Computed values

Formula; Symmetry; Case; Theory; Remark; Result
gaseous LaH(iPr)2; -; name: hydridodiisopropyllanthanum; G0W0@ωB97X-D3(BJ)//ωB97X-D3(BJ); not checked against measurements; "binding energy of occupied level 13 (counted from the highest, with levels of like energy grouped) 23.3 eV; binding energy of occupied level 14 (counted from the highest, with levels of like energy grouped) 24.0 eV; binding energy of occupied level 15 (counted from the highest, with levels of like energy grouped) 25.0 eV; binding energy of occupied level 16 (counted from the highest, with levels of like energy grouped) 25.7 eV"
SiBr₃N(CH₃)₂* → SiBr₂N(CH₃)₂* + Br* on the Mo/Si-terminated (110) surface of tetragonal MoSi₂; -; -; optB88-vdW//rev-vdW-DF2; "the same calculation in rev-vdW-DF2 missed its lab check; further bonds break past the saddle"; energy of the transition state relative to the gas-phase reactant -2.18 eV
MgZn₇Se₈; #216; Co-for-Zn substitution, an ordered alloy, on the 4b site with 4 Se neighbours at a mean 2.47 Å; r2SCAN with HSE06 band edges; this method missed its lab check; "highest stable charge 0.00 e; lowest stable charge -1 e"
rutile titanium dioxide; -; Ni-for-Ti substitution, charge -1, spin 1/2, about C2h symmetry, nucleus: Ti with 6 O at 1.86 to 2.01 Å, 3.53 Å from the atom with the most spin, mean of 4 alike; PBEsol on HSE06 geometries; hardly checked against measurements for such a metal; "isotropic ⁴⁷Ti hyperfine coupling a 0.93 MHz; axial ⁴⁷Ti hyperfine coupling b (A∥ = a + 2b) 0.53 MHz"
As DB [one Al, one Ga, one In back-bonded] near the Al₂O₃/As-terminated In₀.₅Ga₀.₅As(001) interface; -; 1.1 Å into the In0.5Ga0.5As from interface 1, the upper As-terminated (001) face of In0.5Ga0.5As against Al2O3, total charge 0, reaction: As-H + H′2 → As-H′ + HH′; r2SCAN; "one path at one site in one model; an end point may not be fully relaxed; more than one step, with one saddle converged; not checked against measurements"; forward barrier 0.72 eV
transition state of the gas-phase ligand exchange Cu(acac)2 + Al(C2H5)3 → Cu(C2H5)(acac) + Al(C2H5)2(acac); -; "doublet path, step 2 of 2; acac: acetylacetonate"; ωB97X-D3(BJ); -; "Cu-O distance (bond that the reaction breaks) 2.03 Å; Cu-O Mayer bond order (bond that the reaction breaks) 0.33; Al-C distance (bond that the reaction breaks) 2.23 Å; Al-C Mayer bond order (bond that the reaction breaks) 0.50; Cu-C distance (bond that the reaction forms) 2.08 Å; Cu-C Mayer bond order (bond that the reaction forms) 0.71"
4H-SiC; P63mc; As on Si's site next to Be on Si's site, 4H polytype, charge 0, spin 1/2, on the hexagonal site of Si and the quasi-cubic site of Si, about C1 symmetry, nucleus: Be with 3 C at 1.81 to 1.84 Å, part of the defect, 2.26 Å from the atom with the most spin; HSE06; -; "principal ⁹Be hyperfine value (smallest in size) -0.12 MHz; principal ⁹Be hyperfine value (middle in size) 4.50 MHz; principal ⁹Be hyperfine value (largest in size) 4.65 MHz"
AlN (aluminum nitride); -; complex formed by a Sc-for-Al substitution and a vacancy on the Al sublattice, charge -1, spin 1, about Cs symmetry, nucleus: Sc with 5 N at 1.96 to 2.73 Å, part of the defect, 4.32 Å from the atom with the most spin; PBEsol on HSE06 geometries; -; net spin on the atom (in its Voronoi cell) 0.014 electrons
GeSe₂ with an amorphous structure; -; one NH3 molecule, at one cell's bottleneck, in a ring of 10 Ge and 10 Se atoms, centred 2.37 Å from the nearest atom of the undisturbed glass, closest contact N to Se 2.65 Å, at the transition state; r2SCAN+rVV10; "a learned potential made the glass; the top is approximate, as no saddle converged"; "harmonic wavenumber of the guest with the glass held still (7th highest mode) 440 cm-1; harmonic wavenumber of the guest with the glass held still (8th highest mode) 300 cm-1; harmonic wavenumber of the guest with the glass held still (9th highest mode) 250 cm-1; harmonic wavenumber of the guest with the glass held still (10th highest mode) 170 cm-1; harmonic wavenumber of the guest with the glass held still (11th highest mode) 150 cm-1"
a-GaZnO (Ga:Zn = 2:1); -; "O atom (bonded to 3 Ga; to 4 Ga without the defect; 3.73 Å from the defect) at interstitial H (charge +1; as a hydroxyl; nearest metals Ga at 2.3 Å, Zn at 2.6 Å, Zn at 2.6 Å, Ga at 3.0 Å and Zn at 3.3 Å)"; HSE06 on r2SCAN geometries; "such values missed their lab check; a learned potential made the glass"; quadrupole coupling C_Q of ¹⁷O 5.22 MHz
transition state for the gas-phase protolysis reaction IrH(PF₃)₄ + HCl → IrCl(PF₃)₄ + H₂; -; singlet path; ωB97X-D3(BJ); -; "H-H distance (forming bond) 1.02 Å; H-H Mayer bond order (forming bond) 0.38"
amorphous In-Ga-Zn oxide (In:Ga:Zn = 1:3:2); -; "In atom (bonded to 6 O; 3.80 Å from the defect) at an O vacancy (charge +2; the missing O was bonded to 1 In, 2 Ga and 1 Zn; nearest metals In at 2.1 Å, Zn at 2.3 Å, Ga at 2.4 Å, Ga at 2.4 Å and In at 2.8 Å)"; HSE06 on r2SCAN geometries; "such values missed their lab check, which had only other elements; a learned potential made the glass"; quadrupole coupling C_Q of ¹¹⁵In 52 MHz
Ru (ruthenium); #194; cleavage fracture on a (0001) plane decorated with Hf_Ru substitutional defects, 3.95 Hf per nm² or 1 per 4 primitive cells of the plane, neutral cell, cut between atomic planes 2.13 Å apart; r2SCAN; not checked against measurements; "change in the rigid work of separation per Hf atom (from the pure crystal's) -0.51 eV; peak traction (in rigid separation) 36.6 GPa; relative change in the peak traction (from the pure crystal's) -7.7 %"
gaseous PtCl2(tmeda); -; name: dichloro(tetramethylethylenediamine)platinum; r2SCAN-D4//ωB97X-D3(BJ); not checked against measurements; "vertical ionization energy 7.31 eV; adiabatic ionization energy 7.25 eV; adiabatic electron affinity (the anion is in loosely held pieces) 0.56 eV; anion vertical detachment energy (the anion is in loosely held pieces) 3.35 eV"
La₂Hf₂O₇ with an amorphous structure; -; reaction Hf-O + H2 → Hf-H + H-O of one molecule with one Hf-O bond, lowest found in a search over such bonds; r2SCAN on r2SCAN+rVV10 geometries; "barely checked against measurements; a learned potential made the glass; probably about 0.2 eV too low, to judge by coupled cluster on molecules; the search is unsure in glasses with a metal; the molecule may have easier ways to react; the energy may include a settling of the glass"; transition-state energy (relative to the free gas and the empty glass) 0.66 eV
bare AlN (112̄0) surface; -; neutral Be atom on Al's site, 1.07 nm² cell; RPBE//r2SCAN+rVV10; "r2SCAN+rVV10 missed its lab check; includes a rearrangement of the surface"; "segregation energy from the fifth atomic layer to the top atomic layer (negative if favourable) -1.16 eV; segregation energy from the fifth atomic layer to the second atomic layer (negative if favourable) -0.29 eV; segregation energy from the fifth atomic layer to the third atomic layer (negative if favourable) 0.03 eV; segregation energy from the fifth atomic layer to the fourth atomic layer (negative if favourable) -0.10 eV"
m-hafnium oxide; -; Te-for-O substitution, charge +2, on the O site with 3 Hf at 2.04 to 2.14 Å; r2SCAN; -; "Bader charge of O (one atom 2.7 Å from the defect's centre, the higher in value of 2 sorts there) -1.31 e; Bader charge of O (one atom 2.8 Å from the defect's centre) -1.36 e; Bader charge of O (mean over 2 atoms 2.9 Å from the defect's centre) -1.33 e; Bader charge of O (one atom 3.1 Å from the defect's centre) -1.35 e; Bader charge of O (one atom 3.3 Å from the defect's centre) -1.35 e; Bader charge of Hf (one atom 3.3 Å from the defect's centre) 2.58 e"
overall deposition reaction RuF₅(g) + 4 AlH(CH₃)₂(g) → RuAl(s) + 2 Al(CH₃)₂F(g) + AlF₃(g) + 4 CH₄(g); -; -; ωB97M-V with measured sublimation enthalpies and rev-vdW-DF2's formation energy of the solid; this method missed its lab check; reaction enthalpy at 298 K -17.71 eV
a-InZnO (In:Zn = 1:5); -; "O atom (of a hydroxyl; neighbours Zn at 1.97 Å (which has 4 O), Zn at 2.09 Å (4 O), Zn at 2.22 Å (5 O); H at 0.993 Å; 0.99 Å from the defect) at interstitial H (charge +1; as a hydroxyl; nearest metals Zn at 2.3 Å, Zn at 2.4 Å, Zn at 2.5 Å, Zn at 2.5 Å and Zn at 2.8 Å), 1 eV broadening, energy scale calibrated to ZnO's measured peak"; r2SCAN with half a core hole; "such values missed their lab check; a learned potential made the glass"; "onset of the O K-edge absorption (where the cross-section reaches 0.25 Mb) 533.21 eV; centroid of the O K-edge absorption (over 528 to 548 eV) 539.98 eV; peak energy of the O K-edge absorption (the only peak) 539.9 eV"
silicon vacancy close to the Si(001)/Si₂N₂O interface; -; 0.9 Å into the Si from interface 2, at a site bonded to 1 N + 1 O + 2 Si, Fermi level at the VBM of Si, against Si; HISS; "one site in one model; a broken-symmetry spin state; not checked against measurements"; formation energy (charge 0) 2.94 eV
amorphous In-Ga oxide (In:Ga = 1:5); -; "Ga atom (with a share of the trapped electrons; neighbours O at 1.88, 1.92 and 1.97 Å; nearest metal In at 2.64 Å; 1.49 Å from the defect) at an O vacancy (charge 0; the missing O was bonded to 1 In and 2 Ga; nearest metals In at 1.4 Å, Ga at 1.5 Å, Ga at 2.5 Å, In at 3.4 Å and Ga at 3.6 Å)"; HSE06 ΔSCF on r2SCAN geometries; "not checked against measurements; a learned potential made the glass"; core-level Ga 2p binding-energy shift (relative to its element's mean in the defect-free film) 0.03 eV
β-Si₃N₄(0001) with surface densities of 6.0 nm⁻² for NH₂ and 6.0 nm⁻² for NH; -; gain peak (mostly the antisymmetric Si-N stretch of N bonded to Hf and two Si) in the infrared difference spectrum (after less before, reacting groups only, field normal to the surface, 20 cm-1 line width) of the step N-H* + N-Hf(NH2)3* → (N)2Hf(NH2)2* + NH3 (earlier: HfCl4 binds at N-H and loses Cl as HCl, then NH3 replaces the grafted group's Cl with NH2, releasing HCl (three times)), 1.5 nm² cell; r2SCAN+rVV10; "not checked against measurements; the product may have lower forms"; infrared intensity gained (per cell, as that of one line of the same height) 36 km/mol
a free-standing (101) film of 6 cation layers cut from tetragonal (P42/nmc) HfO2; -; indexed on a 3.6 × 3.6 × 5.2 Å cell, with 2 H2O taken up on each face, doped with 1 Si for Hf per 45 Å² cell, dopants in the second cation layer at the face with the lower vacuum level before doping; PBEsol on r2SCAN+rVV10 geometries; not checked against measurements; solution energy (taking up α-cristobalite and giving off monoclinic HfO2) 0.434 eV per Si
a-InGaZnO₄ cooled at a rate of 3 × 10¹² K/s; -; "O atom (bonded to 1 Ga and 2 Zn; 3.60 Å from the defect) at an O vacancy holding one H (charge -1; as H on metal; the missing O was bonded to 3 Ga; nearest metals Ga at 1.7 Å, Ga at 2.0 Å, Ga at 2.2 Å, Ga at 3.0 Å and Zn at 3.3 Å)"; r2SCAN; "not checked against measurements; a learned potential made the glass; metals trap two of the electrons, and in HSE06 such forms are almost never as stable as charge +1; without the cell's charged background, about 0.2 eV higher per unit of positive charge; with the core hole its sign may differ"; "initial-state O 1s binding-energy shift (relative to its element's mean in the defect-free film) -0.38 eV; initial-state O 1s binding-energy shift (relative to the same atom without the defect) -0.11 eV"